Formula & Symmetry & System & Functional & Remark & Result \\
\hline
ferrous fluoride(110) slab & No. 12 & 12.0-Å-thick slab & HSE06 & not the ground state; doubtful: it includes the strain energy of another functional's geometry & surface energy 0.6 J/m2 \\
Mg$_3$CdZn$_2$S$_6$ & No. 160 & neutral vacancy on the magnesium sublattice (site 2 of 3), calculated in a cell of 48 atoms & r²SCAN & - & mean outward shift of the defect site's first shell of neighbours 0.113 Å; largest shift of a host atom 0.190 Å \\
IrPd$_5$(11-20) slab & No. 187 & 4.1-Å-thick slab & r²SCAN & - & work function 4.7 eV \\
Co$_2$MoSi$_3$(11-20) slab & No. 160 & 5.7-Å-thick slab & PBEsol & - & surface energy 2.4 J/m2 \\
MgCd2HgS4 & I-42m & Ag substituting for Mg, 1 in 4 & r2SCAN+D3(BJ)-ATM & - & computed widest gap near the Fermi level 1.200 eV; computed gap between filled and empty levels 0.000 eV \\
BeZn$_4$Se$_3$Te$_2$ & No. 44 & - & PET-OMAD-S+D3(BJ) (machine-learned potential) & without LO-TO splitting & top optical phonon 500 cm-1 \\
antimony phosphide & No. 2 & neutral phosphorus interstitial, calculated in a cell of 36 atoms & HSE06+D3(BJ) & - & density of states within about 0.4 eV of the Fermi level 0.140 states/eV per atom \\
Te$_2$As$_2$S & No. 12 & - & SCAN+rVV10 & - & volume 25 Å³/atom \\
ScTiCu$_4$GaAl & No. 123 & - & HSE06 & - & density of states within about 0.4 eV of the Fermi level 0.229 states/eV per atom \\
Mg$_6$Pt$_2$Ag(10-11) slab & No. 164 & 10.8-Å-thick slab & PBEsol & - & density of states within about 0.2 eV of the Fermi level 0.429 states/eV per atom \\
gallia & No. 160 & tin substituting for gallium (5-fold site), site fraction 1/14 & r²SCAN & - & lattice constant a 3.195 Å; lattice constant c 18.01 Å; mean distance from the doped site to its 5 nearest neighbours 2.008 Å; change in volume per atom 3.407 % \\
LT-TiPtGe & - & rhenium substituting for germanium, site fraction 1/8 & AM05 & doubtful: it includes the strain energy of another functional's geometry & substitution energy 4.9 eV \\
SrMgPd2 & R-3m & (11-20) surface, 6.8 Å film & LDA & doubtful: it includes the strain energy of another functional's geometry & surface energy 1.1 J/m2 \\
MoMn$_2$Al(110) slab & No. 225 & 4.1-Å-thick slab & PBEsol+DMFT & - & largest lasting moment of a d shell in the paramagnet 3.214 μB; largest instantaneous moment of a d shell 3.452 μB \\
Na2NbVS4 & P-6m2 & neutral S vacancy (6-fold site), 32-atom cell & PBEsol & - & computed widest gap near the Fermi level 0.365 eV; computed gap between filled and empty levels 0.365 eV \\
In4GaTe3Se2 & Cm & neutral Se vacancy (next to 3 Ga and 3 In), 30-atom cell, from the pure elements & PBEsol & - & defect formation energy 1.4 eV \\